First-principles data

Q: What does DFT (r2SCAN) give for Hf3TiZn2 (P4/mmm)?
A: The mean Bader charge (Hf) is 0.59 e, the mean Bader charge (Ti) is 0.46 e and the mean Bader charge (Zn) is -1.12 e.

Task: estimate the r²SCAN+rVV10 result for MgTlSbS3 (P2_1/m).
Answer: electron mass (along b) 0.19 m_e, electron mass (at 2° from a) 2.2 m_e and electron mass (at 2° from the normal to the ab plane) 5.1 m_e

Task: estimate the DFT (r2SCAN) result for Sc5Pt3 (P4/ncc).
Answer: states at the Fermi level per eV per atom of its element (Sc 3d) 0.95 and states at the Fermi level per eV per atom of its element (Pt 5d) 0.12

Q: What does DFT (r2SCAN) give for SnV2C MAX phase (P6_3/mmc)?
A: The nearest neighbours (V–C) is 2.05 Å and the nearest neighbours (V–Sn) is 2.87 Å.